We ran r²SCAN+U on Ag2CuFeF7 [C2/c] and found that its elastic constant (C46) is 0.4 GPa.

When Sn2ZnNa6 [C2/m] is calculated with DFT (r2SCAN), the elastic constant (C44) is 6.4 GPa, the elastic constant (C55) is 9.4 GPa, the elastic constant (C66) is 14.9 GPa, the elastic constant (C15) is 1.8 GPa, the elastic constant (C25) is -4.3 GPa and the elastic constant (C35) is 7.7 GPa.

When Sc4GeC2As [P-6m2] is calculated with DFT (r2SCAN), the elastic constant (C11) is 202 GPa, the elastic constant (C12) is 76.2 GPa, the elastic constant (C13) is 54.0 GPa, the elastic constant (C33) is 243 GPa and the elastic constant (C44) is 76.9 GPa.

We ran DFT (r2SCAN) on MoWZn2N4 [P-6m2] and found that its elastic constant (C11) is 558 GPa, its elastic constant (C12) is 206 GPa, its elastic constant (C13) is 130 GPa, its elastic constant (C33) is 508 GPa and its elastic constant (C44) is 66.0 GPa.

We ran r²SCAN+rVV10 on CuC2S2O6F6 [P-1] and found that its elastic constant (C24) is 0.3 GPa, its elastic constant (C25) is -0.3 GPa, its elastic constant (C26) is -0.1 GPa, its elastic constant (C34) is -1.6 GPa, its elastic constant (C35) is 1.3 GPa and its elastic constant (C36) is -0.1 GPa.

We ran DFT (r2SCAN) on Nb5Sr2O9 [P4/mmm] and found that its elastic constant (C11) is 434 GPa, its elastic constant (C12) is 95.9 GPa, its elastic constant (C13) is 98.6 GPa, its elastic constant (C33) is 338 GPa, its elastic constant (C44) is 80.5 GPa and its elastic constant (C66) is 104 GPa.

We ran DFT (r2SCAN) on CrPd6Pt [P4/mmm] and found that its elastic constant (C11) is 300 GPa, its elastic constant (C12) is 108 GPa, its elastic constant (C13) is 162 GPa, its elastic constant (C33) is 226 GPa, its elastic constant (C44) is 81.8 GPa and its elastic constant (C66) is 29.0 GPa.

When RhPtSb2 [P-3m1] is calculated with DFT (r2SCAN), the elastic constant (C11) is 202 GPa, the elastic constant (C12) is 132 GPa, the elastic constant (C13) is 102 GPa, the elastic constant (C33) is 261 GPa, the elastic constant (C44) is 49.0 GPa and the elastic constant (C14) is 2.1 GPa.

We ran DFT (r2SCAN) on RuSnSe [P21/c] and found that its elastic constant (C46) is -6.0 GPa.

We ran DFT (r2SCAN) on CsSb2F7 [C2/c] and found that its elastic constant (C46) is 3.1 GPa.

We ran DFT (r2SCAN) on MgMnAu6 [C2/m] and found that its elastic constant (C44) is 38.8 GPa, its elastic constant (C55) is 28.8 GPa, its elastic constant (C66) is 44.2 GPa, its elastic constant (C15) is -10.2 GPa, its elastic constant (C25) is 3.1 GPa and its elastic constant (C35) is 11.5 GPa.

When GaAg2Se3 [Cc] is calculated with r²SCAN+rVV10, the elastic constant (C46) is -2.6 GPa.